Simulation summary

amorphous In-Ga oxide (In:Ga = 2:1), O atom (bonded to 3 Ga; to 1 In and 2 Ga without the defect; 2.16 Å from the defect) at an O vacancy (charge 0; the missing O was bonded to 2 In and 2 Ga; nearest metals In at 1.8 Å, Ga at 1.8 Å, In at 2.1 Å, Ga at 2.3 Å and Ga at 3.7 Å) by LAK on r2SCAN geometries (remark: such values missed their lab check; a learned potential made the glass) -> ¹⁷O QCC (C_Q) 5.12 MHz
4H-SiC in P63mc, C on Si's site next to O on C's site, 4H polytype, charge +1, spin 1/2, on the hexagonal site of C and the quasi-cubic site of Si, about Cs symmetry, nucleus: O with 3 Si at 1.83 Å, part of the defect, 2.79 Å from the atom with the most spin by r2SCAN on HSE06 geometries (remark: in a test radical the isotropic part was over 25% off the all-electron value) -> ¹⁷O Fermi contact term -35.2 MHz, anisotropic part b of the ¹⁷O hyperfine interaction (A∥ = a_iso + 2b) -1.54 MHz
non-crystalline As2Se3, reaction Se-Se + HCl → Se-Cl + H-Se of one molecule with one Se-Se bond, averaged over 2 representative bonds by r2SCAN on r2SCAN+rVV10 geometries (remark: the same calculation in r2SCAN+rVV10 missed its lab check on reaction energies; a learned potential made the glass; many such bonds gave no path; includes a settling of the glass itself; at some sites it includes a settling of the glass itself) -> ΔE_r with respect to the isolated gas molecule and the empty glass host (exothermic if < 0) 0.93 eV
bare monoclinic ZrO2(-111), band of the Si-O stretch of O bonded to Si and two Zr (mixed with the skeletal bend at Si bonded to three C and O; one mode per cell) at the reacting site after the step SiMe3(NMe2) → SiMe3* + NMe2*, 1.3 nm² cell by r2SCAN+rVV10 (remark: such values missed their lab check in r2SCAN+rVV10; the product may have lower forms) -> harmonic frequency ω 899 cm^-1, harmonic vibrational frequency upon H-to-D isotopic substitution 882 cm^-1
amorphous In-Ga-Zn oxide (In:Ga:Zn = 2:3:1), O atom (bonded to 1 In, 1 Ga and 1 Zn; 2.54 Å from the defect) at an O vacancy holding one H (charge +1; as H on metal; the missing O was bonded to 2 In and 2 Ga; nearest metals Ga at 1.9 Å, Ga at 2.2 Å, In at 2.4 Å, In at 2.4 Å and Zn at 3.5 Å) by LAK on r2SCAN geometries (remark: such values missed their lab check; a learned potential made the glass) -> ¹⁷O QCC (C_Q) 2.56 MHz
O3 adsorbed on the clean IrO2(110) surface, adsorbed without dissociation, 0.83/nm² by vdW-DF2 (remark: the same calculation in r2SCAN+rVV10 missed its lab check; the thin slab distorts) -> ΔE_ads (negative means binding) -3.18 eV
unmodified nickel (111), ordered monolayer of the amine C6H7N (R-NH2 → RNH2*, R = phenyl), coverage 4.81 molecules nm⁻², 2 per surface cell by BEEF-vdW on rev-vdW-DF2 geometries (remark: not checked against measurements; uncertain by about 0.2 μB) -> spin moment change Δm_s of the FM slab on coating -0.3 μB per molecule
wurtzite GaN co-doped with Zn (16.7% of cation sites) and Si (16.7% of cation sites), (0001) layer under equibiaxial strain of -2%, one Ga32Zn8Si8N48 special quasi-random cell, domain-wall-free polarity inversion through the h-BN-like layered structure by DFT (r2SCAN) (remark: not checked against measurements) -> energy barrier for polarization reversal 624.2 meV per formula unit, energy offset of the reversed-polarization state from the starting state, without dopant migration 2.1 meV per formula unit, spontaneous polarization P_s (half the switched charge along c) 144.7 μC/cm²
2H-molybdenum disulfide, Vac_{S} center, overall spin moment 0 μB when the defect charge is 0, 1 μB when it is -1 by HSE06 + one-dimensional multiphonon theory (remark: may be a broken-symmetry spin state; from an extrapolated curve; other routes probably dominate; such values missed their lab check badly, and real capture can be far faster) -> direct multiphonon electron capture cross-section at 300 K, charge state 0 1.5e-22 cm², direct multiphonon electron capture cross-section at 450 K, charge state 0 4.9e-21 cm², electron capture coefficient C_n at 300 K by direct multiphonon capture, initial charge state 0 1.3e-15 cm³/s, apparent activation energy for thermally activated electron capture, from σ_n(T) near 300 K, capture at charge 0 0.22 eV
scandium and tungsten co-doped o-HfO2 (Pbcn), dopant contents 6.25% Sc and 3.12% W of cation sites, fully relaxed Hf29Sc2WO64 supercell, one special quasi-random structure by DFT-PBEsol (remark: not checked against measurements) -> shortest edge length of the pseudo-cubic unit cell 4.892 angstrom, middle pseudocubic lattice parameter 5.196 angstrom, longest edge of the pseudocubic cell 5.715 angstrom
aqueous-phase Si–N bond scission by F⁻/NH4⁺ in the SiN_x model cluster Si(NH2)2(OH)-N(SiH3)2, microsolvated by 3 additional H2O, c(preassociated etchant) = 1 mol/L, associative path by ωB97M-V/C-PCM//B3LYP-D4 (remark: this method missed its lab check; the change with temperature is unreliable; probably overstates the barrier, as another protonated group would leave first; ωB97M-V's Si-N barriers are far below those from measured etch rates) -> common logarithm of the transition-state theory (TST) rate per bond per second with 1 molar pre-associated etchant at 80 °C 1.5
gallium nitride (GaN), Ge_{Ga}–Cd_{Ga} center, charge +1, spin 1/2, about C1 symmetry, nucleus: Ge with 4 N at 1.83 to 1.89 Å, part of the defect, 3.92 Å from the atom with the most spin by PBEsol on HSE06 geometries (remark: the isotropic part lacks core polarization) -> isotropic ⁷³Ge hyperfine constant 0.73 MHz, anisotropic ⁷³Ge hyperfine coupling constant b (A∥ = a + 2b) 0.00 MHz
α-quartz SiO2(0001) with 9.7 geminal silanols per nm², etch step (*O)SiCl3 + HCl(g) → *OH + SiCl4(g) (HCl breaking the last Si-O back bond; once the site has reacted with 1 HCl), 1.44 nm² cell by transition-state theory on r2SCAN+rVV10 (remark: this method missed its lab check on barriers; a higher saddle may lie on the way) -> log10(r/s⁻¹) for barrier crossing per vacant site from the gas at 1 Torr and 25 °C -29.0, log10(r/s⁻¹) for barrier crossing per vacant site from the gas at 1 Torr and 250 °C -15.7, log10(r/s⁻¹) for barrier crossing per vacant site from the gas at 1 Torr and 600 °C -8.5, common logarithm of the rate coefficient in s⁻¹ for crossing the barrier from the adsorbed state at 25 °C -25.2, common logarithm of the rate coefficient in s⁻¹ for crossing the barrier from the adsorbed state at 250 °C -9.5, common logarithm of the rate coefficient in s⁻¹ for crossing the barrier from the adsorbed state at 600 °C -1.1
amorphous Ga2O3, O atom (bonded to 3 Ga at 1.84 to 2.07 Å), defect-free, quenched sample 7 by HSE06 on r2SCAN geometries (remark: such values missed their lab check; a learned potential made the glass) -> ¹⁷O QCC (C_Q) 5.63 MHz
reaction of H3O⁺(aq) with the InP model cluster In(OH)2(H2O)-PH2 that hydrolyzes the In–P bond, 2 additional explicit water molecules, 1 M etchant, hydrolysis by r2SCAN-D4/SMD//B3LYP-D4 (remark: this method missed its lab check; the metal has fewer neighbors than in many solids, so may react far more easily than its film; the metal may hold too few waters; ωB97M-V's barriers on metals are below measured ones) -> effective activation Gibbs energy at 25 °C (maximum rise above the lowest preceding minimum, reactants included) 75.1 kJ mol⁻¹, log10(k_Eyring/s⁻¹) per bond at 25 °C with 1 mol/L etchant -0.4
amorphous In-Ga mixed oxide with a molar In-to-Ga ratio of 1:5, O atom (bonded to 2 In and 2 Ga; 2.68 Å from the defect) at interstitial H (charge +1; as a hydroxyl; nearest metals Ga at 2.3 Å, In at 2.4 Å, Ga at 2.5 Å, In at 2.7 Å and Ga at 2.8 Å) by LAK on r2SCAN geometries (remark: such values missed their lab check; a learned potential made the glass) -> ¹⁷O QCC (C_Q) -1.98 MHz